Simulation summary

wurtzite AlN with Ga on 4.17% of the cation sites and Y on 4.17% of the cation sites, stress-free, one quasi-random Al44Ga2Y2N48 cell, lowest unconstrained path found for polarization reversal in 48 formula units / DFT-PBEsol (remark: not checked against measurements) / polarisation switching barrier 83.9 meV per formula unit
RhSi in Pnma, Cr migration by the interstitial mechanism, axes b < a < c / optB86b-vdW on r2SCAN geometries (remark: not checked against measurements) / migration energy along [010] 1.08 eV / activation energy for migration within the (100) plane 1.30 eV / activation energy for migration in three dimensions 1.62 eV / solution energy at the highest saddle point, relative to bulk Cr 4.21 eV
the reaction SiF3I* → SiF2I* + F* on Ni/Si-terminated NiSi(010) (axes b < a < c) / harmonic transition-state theory on rev-vdW-DF2 (remark: this method missed its lab check on barriers; the path may rise further; only an estimate, as no saddle converged) / lg(k_fwd/s⁻¹) at 200 °C 9.0 / lg(k_fwd/s⁻¹) at 300 °C 9.6 / lg(k_fwd/s⁻¹) at 400 °C 9.9 / log10(k_rev/s⁻¹) at 300 °C, per site at unit coverages 0.9 / log10 γ at 300 °C, γ = reaction probability per gas-surface collision -3.4
amorphous Ga-Zn oxide (Ga:Zn = 2:1), Ga atom (with a share of the trapped electrons; neighbours O at 1.84, 1.91 and 1.95 Å; nearest metal Ga at 2.52 Å; 1.59 Å from the defect) at an O vacancy (charge 0; the missing O was bonded to 2 Ga and 1 Zn; nearest metals Ga at 1.5 Å, Ga at 1.6 Å, Zn at 2.4 Å, Zn at 3.1 Å and Ga at 3.2 Å) / r2SCAN ΔSCF (remark: not checked against measurements; a learned potential made the glass) / XPS chemical shift ΔE_b of the Ga 2p level relative to its mean in the defect-free film -0.53 eV
ordered Hf₀.₅Zr₀.₅O₂ in Pc, no. 7, F–C defect pair (F_O–C_O), polar orthorhombic phase, Hf and Zr in alternate (001) planes, charge -2, spin 1/2, on the O site with 1 Hf and 2 Zr at a mean 2.11 Å and the O site with 2 Hf and 2 Zr at a mean 2.19 Å, about C1 symmetry, nucleus: Zr with 7 O at 2.08 to 2.22 Å, 3.31 Å from the atom with the most spin / PBEsol on HSE06 geometries / Voronoi spin population of the atom 0.145 electrons
dissociation of adsorbed CH₃CH₂I into adsorbed CH₂CH₂I and H on Br-precovered Mo(110) (5.3 Br atoms per nm²), 1.12 nm² cell / harmonic transition-state theory on r2SCAN+rVV10//rev-vdW-DF2 (remark: the same calculation in rev-vdW-DF2 missed its lab check on clean surfaces' barriers; the layer rearranges into a higher form than its reference, and a lower one may exist; an adsorbed state may be short-lived; the saddle is mainly another motion than the bond's breaking; further bonds break past the saddle) / log10(k_rev/s⁻¹) at 300 °C, per site at unit coverages 10.7
CH₃CH₂CH₃* → CH₃CHCH₃* + H* step on a η2-CuAl(001) slab with Al/Cu termination, Miller indices referred to axes b < c < a / harmonic transition-state theory on RPBE//rev-vdW-DF2 (remark: the reactant is unbound in this method, so this means little) / lg(k_fwd/s⁻¹) at 200 °C -3.2 / lg(k_fwd/s⁻¹) at 300 °C -0.6 / lg(k_fwd/s⁻¹) at 400 °C 1.2
reaction Hf(CH3)2Cp2* → Hf(CH2)(CH3)Cp2* + H* on Si-terminated HfSi(210) (axes b < c < a) / rev-vdW-DF2 / TS C···H distance (bond cleavage) 1.70 Å / ν‡ (magnitude of the imaginary frequency, fixed slab) 1055 cm^-1 / total net Bader charge of the adsorbed species in the TS geometry -0.60 e / change in forward activation energy on including zero-point energy -0.17 eV
the reaction Al(CH3)2Cl* → Al(CH3)Cl* + CH3* on Al/Ir-terminated IrAl(110) precovered with 2.9 PF3 per nm², 1.02 nm² cell / r2SCAN+rVV10//rev-vdW-DF2 (remark: the same calculation in rev-vdW-DF2 missed its lab check on clean surfaces' barriers; a bond is so stretched that an adsorbate may be little more than its pieces; it may split as it lands; the saddle has no imaginary mode on a rigid slab) / E_a from the adsorbed reactant 0.15 eV
a-In–Ga–Zn–O with cation ratio In:Ga:Zn = 2:1:3, O atom (bonded to 1 Ga and 2 Zn; 2.83 Å from the defect) at an O vacancy holding two H (charge +2; as one H on metal and a hydroxyl; the missing O was bonded to 1 Ga and 3 Zn; nearest metals Zn at 1.9 Å, Zn at 2.0 Å, Zn at 2.3 Å, Ga at 3.1 Å and Zn at 3.4 Å) / DFT (r2SCAN) (remark: not checked against measurements; a learned potential made the glass; without the cell's charged background, about 0.2 eV higher per unit of positive charge; with the core hole its sign may differ) / O 1s binding energy shift without final-state effects, relative to the O average in the defect-free film 0.13 eV / initial-state ΔBE(O 1s) vs. the same atom without the defect 0.28 eV
wurtzite GaN(0001) capacitor with short-circuited V(110) electrodes, 8 cation planes thick, bcc V strained to fit the film, single domain, planes counted from the interface that the polarization points away from / r2SCAN+rVV10 (remark: not checked against measurements; an interface reacted) / LDOS at E_F (cation plane 7) 0.037 per eV per cation / LDOS at E_F (cation plane 8) 0.089 per eV per cation
aqueous conversion of [Cu(C4H5NO4)(H2O)2] (square pyramidal, doublet, ligand bound by 1 amine N and 2 carboxyl O) to [Cu(C4H5NO4)(H2O)3] (square pyramidal, doublet, ligand bound by 1 amine N and 1 carboxyl O), balanced by liquid water; ligand, in any protonation state: L-aspartate / PBE0-D3(BJ)/SMD//B3LYP-D4 with no outer waters (remark: not checked against measurements) / ΔG° at 25 °C -0.1 kJ mol⁻¹